First-principles data

With r²SCAN with HSE06 band edges, we obtain for an In monovacancy in AuInS (space group P2$_{1}$/c, No. 14) a transition level above valence band (+1/0) of 0.30 eV and a transition level below conduction band (+1/0) of 1.08 eV.

Calculations on the (100) surface of YCuAgIn (space group F-43m) (ending in YIn over CuAg) with r2SCAN yield a work function of 3.55 eV.

With r2SCAN, we obtain for a complex of a Ti-on-Mg substitution and a Mg monovacancy in periclase (MgO) a binding energy (positive if they attract) (Ti_Mg(+2) + v_Mg(0) → Ti_Mg–v_Mg(+2)) of 0.66 eV, a binding energy (positive if they attract) (Ti_Mg(+2) + v_Mg(-1) → Ti_Mg–v_Mg(+1)) of 1.32 eV, a binding energy (positive if they attract) (Ti_Mg(+2) + v_Mg(-2) → Ti_Mg–v_Mg(0)) of 2.01 eV, a binding energy (positive if they attract) (Ti_Mg(+1) + v_Mg(-2) → Ti_Mg–v_Mg(-1)) of 1.10 eV and a binding energy (positive if they attract) (Ti_Mg(0) + v_Mg(-2) → Ti_Mg–v_Mg(-2)) of 0.18 eV.

Calculations on a complex of a F-on-O substitution and H at an interstitial site in monoclinic ZrO$_{2}$ with HSE06 yield a transition level above valence band (+2/0) of 3.77 eV and a transition level below conduction band (+2/0) of 1.44 eV.

Calculations on a complex of a substitutional Al impurity and a single vacancy in C (space group Fd$\bar{3}$m, No. 227) with HSE06 yield a binding energy (positive if they attract) (Al_C(0) + v_C(+1) → Al_C–v_C(+1)) of 6.97 eV, a binding energy (positive if they attract) (Al_C(0) + v_C(0) → Al_C–v_C(0)) of 7.21 eV, a binding energy (positive if they attract) (Al_C(-1) + v_C(0) → Al_C–v_C(-1)) of 6.78 eV and a binding energy (positive if they attract) (Al_C(-1) + v_C(-1) → Al_C–v_C(-2)) of 6.19 eV.

With r2SCAN, we obtain for a (0001) slab of YbZnIn (space group P6$_{3}$/mmc, No. 194) (terminated by Yb over ZnIn) a work function of 2.67 eV.

With r2SCAN, we obtain for the (10-10) surface of MnSn (space group P6/mmm) (ending in MnSn over Sn and, on the other side, ending in Sn over 2 Mn) a mean surface energy of 0.96 J/m² and a mean tensile surface stress averaged over directions of 0.0 N/m.

Calculations on a (101) slab of Zn$_{2}$OS (space group I$\bar{4}$2d, No. 122) (terminated by half a layer of Zn over S, from the bulk band edges) with r2SCAN yield an electron affinity of 4.57 eV.

With r²SCAN+rVV10 with HSE06 band edges, we obtain for a Mg monovacancy in La$_{2}$MgZnTe$_{5}$ (space group Cmc2$_{1}$, No. 36) (remark: further charges may be stable) a zero phonon line (electron capture at charge 0) of 1.11 eV, a relaxation energy (electron capture at charge 0) of 1.06 eV, a mean phonon energy (electron capture at charge 0) of 10 meV, a lower bound on the Huang Rhys factor (electron capture at charge 0) of 104.6 and a classical barrier to nonradiative capture (electron capture at charge 0) of 0.00 eV.

With r²SCAN+rVV10 with HSE06 band edges, we obtain for Ca vacancy in CaAcAgTe3 (space group P21/m) (in the growth that favours it most) a formation energy with Fermi level at valence band top (charge +2) of 1.91 eV, a formation energy with Fermi level at valence band top (charge -1) of 2.27 eV and a formation energy with Fermi level at valence band top (charge -2) of 2.75 eV.

With r²SCAN+rVV10 with HSE06 band edges, we obtain for a S-on-O substitution in C$_{20}$H$_{14}$N$_{2}$O$_{8}$ (space group P$\bar{1}$, No. 2) (2i site at (0.01, 0.84, 0.11), in equilibrium with the host's decomposition products) a formation energy with Fermi level at valence band top (charge 0) of 0.39 eV.

Calculations on a Mg monovacancy in ordered Mg$_{0.25}$Zn$_{0.75}$Se (space group I$\bar{4}$2m, No. 121) (in the growth regime where the defect forms most readily) with r²SCAN with HSE06 band edges (remark: further charges may be stable) yield a formation energy with Fermi level in mid gap of 1.31 eV.

With r²SCAN+rVV10 with HSE06 band edges, we obtain for an As-on-Se antisite in HgInAsSe (space group R3m, No. 160) (in the growth regime where the defect forms most readily) a formation energy with Fermi level at valence band top (charge +1) of 1.00 eV, a formation energy with Fermi level at valence band top (charge 0) of 0.79 eV and a formation energy with Fermi level at valence band top (charge -1) of 0.81 eV.

With r2SCAN, we obtain for a (10$\bar{1}$1) slab of Sc$_{4}$Ni$_{2}$IrCu (space group R$\bar{3}$m, No. 166) (terminated by half a layer of Cu over Sc) a tensile surface stress averaged over directions of 1.4 N/m.

Calculations on a (011) slab of Y$_{3}$Ga$_{9}$Al$_{2}$ (space group Immm, No. 71) (terminated by half a layer of Ga over Ga and Y) with r2SCAN yield a tensile surface stress averaged over directions of 1.6 N/m.

Calculations on a (100) slab of SmAuAl (space group Pnma, No. 62) (terminated by Sm over Al) with r2SCAN yield a work function of 2.46 eV.

Calculations on an Al-on-B antisite in CaAlO(BO$_{3}$) (space group Ccc2, No. 37) with r²SCAN with HSE06 band edges yield a transition level above valence band (+1/0) of 1.50 eV, a transition level below conduction band (+1/0) of 5.08 eV, a transition level above valence band (0/-1) of 6.29 eV and a transition level below conduction band (0/-1) of 0.30 eV.

With r²SCAN with HSE06 band edges, we obtain for Mg on La's site in BaLa2PtO5 (space group P4/mbm) (remark: further charges may be stable) a unpaired electrons (charge 0) of 1 and a unpaired electrons (charge -1) of 0.00.

Calculations on a Mg-on-La substitution in LaV$_{3}$O$_{9}$ (space group P2$_{1}$/m, No. 11) with HSE06 yield a transition level above valence band (+1/-1) of 1.37 eV and a transition level below conduction band (+1/-1) of 2.83 eV.

Calculations on interstitial H in CsTbZnSe3 (space group Cmcm) with HSE06 (remark: 4f levels left out) yield a transition level above valence band (+1/-1) of 1.81 eV and a transition level below conduction band (+1/-1) of 1.17 eV.

With HSE06, we obtain for a (10$\bar{1}$0) slab of SrAs$_{2}$O$_{6}$ (space group P$\bar{3}$1m, No. 162) (terminated by half a layer of SrO$_{2}$ over As, from the bulk band edges) an ionization potential of 7.88 eV.

Calculations on a (10$\bar{1}$) slab of HfS$_{3}$ (space group P2$_{1}$/m, No. 11) (terminated by half a layer of S over Hf, half a layer of S and S, from the bulk band edges) with r²SCAN+rVV10 yield an electron affinity of 4.51 eV.

With HSE06, we obtain for a (10$\bar{1}$1) slab of Mg$_{3}$Ga$_{2}$S$_{6}$ (space group R3, No. 146) (terminated by half a layer of Ga over S, from the bulk band edges) an ionization potential of 7.25 eV.

Calculations on a (10$\bar{1}$1) slab of Nb$_{6}$Zn$_{7}$ (space group R$\bar{3}$m, No. 166) (terminated by half a layer of Nb over 2 Zn) with r2SCAN yield a work function of 4.42 eV.